Computed values

Task: estimate the transition-state theory on rev-vdW-DF2//r²SCAN+rVV10 result for the reaction O-H* + Hf(NMe2)4 → O-Hf(NMe2)3* + HNMe2 (Hf(NMe2)4 = tetrakis(dimethylamido)hafnium) at a full inhibitor layer of 3-hexyne (bound by hexyne + H* → C6H11*; 3.1 per nm²), less one molecule per cell, on TiN(111) with a full monolayer of O at the next-layer N lattice sites and 1/3 ML H bonded to O (cell footprint 1.62 nm², gas pressure set to 10 Pa) (remark: not checked against measurements; from a constrained structure, not a true saddle; other bonds change too; with estimated vibrations).
Answer: common logarithm of the rate coefficient for the reverse process (per second) at 250 °C 10.3

Task: estimate the transition-state theory on optB88-vdW//r²SCAN+rVV10 result for the reaction Hf(NMe2)4 → C8H23HfN4* + H* (by C-H scission; Hf(NMe2)4 = tetrakis(dimethylamido)hafnium) at a full inhibitor layer of FC6H4NH2 (bound by FC6H4NH2 → C6H5NF* + ½ H2; 2.7 per nm²) on bare W(110) (1.48 nm² cell, gas at 10 Pa) (remark: not checked against measurements; a product has no bond to the surface, and might desorb; other bonds change too; with estimated vibrations).
Answer: common logarithm of the rate coefficient for the reverse process (per second) at 250 °C -1.2

Q: What does transition-state theory on rev-vdW-DF2//r²SCAN+rVV10 give for the reaction O-H* + SiMe2(nOct)(NMe2) → O-SiMe2(nOct)* + HNMe2 (SiMe2(nOct)(NMe2) = (dimethylamino)dimethyl(octyl)silane) on a-HfO₂ slab with 6.7 surface OH per nm² (cell footprint 2.39 nm², gas pressure set to 10 Pa) (remark: this method missed its lab check on sticking probabilities; a lower path may exist; one patch of a glass that a learned potential made)?
A: The common logarithm of the rate coefficient for the reverse process (per second) at 250 °C is -3.9 and the log10 γ (γ = reaction probability per collision) at 250 °C is -10.5.

Q: What does transition-state theory on r²SCAN+rVV10 give for the reaction C8H20NSi* → CH2* + C7H18NSi* at a full inhibitor layer of butyl(dimethylamino)dimethylsilane (bound by SiMe2(nBu)(NMe2) → SiC8H20N* + ½ H2; 2.0 per nm²) on clean molybdenum (110) surface (simulation cell cross-section 1.54 nm²) (remark: this method missed its lab check on layers' densities and losses; an unconfirmed saddle; the products may lie far above their lowest places; with estimated vibrations)?
A: The common logarithm of the rate coefficient for the reverse process (per second) at 250 °C is 7.6.

Task: estimate the transition-state theory on optB88-vdW//r²SCAN+rVV10 result for the reaction Ru(tmm)(CO)3 → Ru(tmm)(CO)2* + CO* (Ru(tmm)(CO)3 = tricarbonyl(trimethylenemethane)ruthenium) on clean copper (100) surface (cell footprint 1.01 nm², gas pressure set to 10 Pa) (remark: r2SCAN+rVV10 missed its lab check on sticking probabilities; a higher saddle may lie on the way).
Answer: common logarithm of the rate coefficient for the reverse process (per second) at 250 °C 2.5